Q: What does PBEsol give for the band of the bend of OH bonded to Hf (one mode per cell) at the reacting site after the step O-HfCl(OH)2* + H2O → O-Hf(OH)3* + HCl (earlier: HfCl4 binds at O-H and loses Cl as HCl, then H2O replaces the grafted group's Cl with OH, releasing HCl (twice)) on α-cristobalite SiO2(101) with 4.9 single silanols per nm² (1.6 nm² cell) (remark: not checked against measurements; the product may have lower forms; less sure, as it couples to atoms that were held)?
A: The surface-normal component of the infrared intensity per cell is 12 km/mol.